Simulation summary

When Ni<sub>3</sub>InSn<sub>2</sub> in P6/mmm, No. 191 is calculated with PBEsol, the electronic density of states near the Fermi level (within about 0.2 eV) is 0.375 states/eV per atom, the Hill shear modulus is 58.10 GPa, the Hill-averaged Young's modulus is 151.3 GPa, the elastic constant C<sub>11</sub> is 201.6 GPa, the elastic constant C<sub>12</sub> is 101.8 GPa and the elastic constant C<sub>13</sub> is 73.74 GPa.

When W in Pm-3n is calculated with N12-SX (remark: doubtful), the electronic density of states near the Fermi level (within about 0.2 eV) is 0.168 states/eV per atom.

We ran PBEsol on ZrNi<sub>2</sub>Si<sub>2</sub> in I4/mmm, No. 139 (under 5 GPa pressure) and found that its electronic density of states near the Fermi level (within about 0.2 eV) is 0.582 states/eV per atom, its Hill shear modulus is 94.86 GPa, its Hill-averaged Young's modulus is 246.8 GPa, its elastic constant C<sub>11</sub> is 301.8 GPa, its elastic constant C<sub>12</sub> is 133.1 GPa and its elastic constant C<sub>13</sub> is 169.3 GPa.

When TaVSn<sub>2</sub> in I4mm, No. 107 is calculated with AM05, the electronic density of states near the Fermi level (within about 0.2 eV) is 0.837 states/eV per atom and the mean magnitude of the group velocity on the Fermi surface is 3.181 10⁵ m/s.

We ran optPBE-vdW on Rh<sub>3</sub>CuAl<sub>4</sub> in P4/mmm, No. 123 and found that its electronic density of states near the Fermi level (within about 0.2 eV) is 0.239 states/eV per atom.

We ran HSE06 on CdMgPt<sub>2</sub>Al in I-4m2, No. 119 and found that its electronic density of states near the Fermi level (within about 0.2 eV) is 0.178 states/eV per atom.

We ran r2SCAN on WMoCo2 in Cmmm (on the lattice of TaMoCo2) and found that its electronic density of states near the Fermi level (within about 0.2 eV) is 0.631 states/eV per atom, its mean magnitude of the group velocity on the Fermi surface is 4.502 10⁵ m/s, its maximum site-projected spin moment is 0.000 Bohr magnetons, its ħω_p (directional average) is 6.202 eV and its bulk resistivity × MFP, directional mean is 7.915 10⁻¹⁶ Ω m².

When Cu<sub>3</sub>Ag in I4/mmm, No. 139 (lattice parameters set to Pd<sub>3</sub>Ag values) is calculated with optB86b-vdW, the electronic density of states near the Fermi level (within about 0.2 eV) is 0.316 states/eV per atom and the mean magnitude of the group velocity on the Fermi surface is 10.70 10⁵ m/s.

When VAu in P4/nmm, No. 129 is calculated with BEEF-vdW, the electronic density of states near the Fermi level (within about 0.2 eV) is 1.164 states/eV per atom, the mean magnitude of the group velocity on the Fermi surface is 2.717 10⁵ m/s and the maximum site-projected spin moment is 0.000 Bohr magnetons.

When TiHfSSe<sub>3</sub> in P3m1, No. 156 (under 0.5 GPa pressure) is calculated with LDA, the electronic density of states near the Fermi level (within about 0.2 eV) is 0.182 states/eV per atom.

We ran HSE06 on LaZnGa in Imm2, No. 44 and found that its electronic density of states near the Fermi level (within about 0.2 eV) is 0.407 states/eV per atom.

We ran MS-PBEl on CoNi<sub>2</sub>InSb in P3m1, No. 156 and found that its electronic density of states near the Fermi level (within about 0.2 eV) is 0.729 states/eV per atom.

We ran LDA on Ti<sub>2</sub>GaN MAX phase and found that its electronic density of states near the Fermi level (within about 0.2 eV) is 0.400 states/eV per atom.

When GeSi<sub>3</sub>C<sub>6</sub> in Cm, No. 8 (under 15 GPa pressure) is calculated with rMS-RPBEl, the electronic density of states near the Fermi level (within about 0.2 eV) is 0.143 states/eV per atom.

When Mg3GaN in Pm-3m is calculated with OFR2, the electronic density of states near the Fermi level (within about 0.2 eV) is 0.304 states/eV per atom.

When Zr3S4Te2 in P-3m1 (at 1.5 GPa) is calculated with LDA+SOC, the electronic density of states near the Fermi level (within about 0.2 eV) is 0.272 states/eV per atom.